{"formula": "CaCu2Sn", "sg": "No. 166", "case": "in the CaPd2Sn lattice", "xc": "HSE06", "remark": "doubtful", "mean Fermi velocity ⟨vF⟩ [10⁵ m/s]": 9.641}
{"formula": "Sc3InY2N6", "sg": "No. 47", "xc": "N12", "volume [Å3/atom]": 12}
{"formula": "Ga3Al2P2Sb3", "sg": "No. 160", "xc": "r2SCAN", "lowest q = 0 optical phonon frequency ν_opt (minus sign if imaginary) [cm^-1]": 38.12}
{"formula": "Rh3Al", "sg": "No. 139", "case": "in the Ag3Al lattice", "xc": "r2SCAN", "phonon-limited basal-plane resistivity at 300 K [μΩ·cm]": 163.7, "phonon-limited resistivity along the c axis at 300 K [μΩ·cm]": 209.7, "λ": 1.064, "conduction-electron mean free path at 300 K [nm]": 1.735}
{"formula": "MoSbAs", "sg": "No. 36", "xc": "PET-MAD-S 1.6 (machine-learned potential)", "K0 [GPa]": 129}
{"formula": "AlPOS3", "sg": "P1", "xc": "LDA", "volume [Å3/atom]": 20}
{"formula": "Ca3CdO4", "sg": "No. 221", "xc": "LDA", "remark": "doubtful: it includes the strain energy of another functional's geometry", "mixing energy relative to CaO and CdO in the Fm-3m structure [meV per atom]": -13.2}
{"formula": "CaMg2Ag3", "sg": "P4/mmm", "xc": "HSE06", "lowest q = 0 optical phonon frequency ν_opt (minus sign if imaginary) [cm^-1]": 66.69}
{"formula": "MgZn4Te5", "sg": "I-4", "xc": "HLE17", "theoretical direct gap Eg,dir [eV]": 2.125}
{"formula": "Mg4IrCu", "sg": "No. 97", "case": "under 2.5 GPa pressure", "xc": "r2SCAN", "volume [Å3/atom]": 17}
{"formula": "RhIr2Al3", "sg": "No. 123", "xc": "r2SCAN", "ρ(300 K) [μΩ·cm]": 5}
{"formula": "Mg3Zn3GeO8", "sg": "No. 12", "xc": "PBEsol", "remark": "doubtful", "directionally averaged hole effective mass (harmonic mean) [m₀]": 0.823}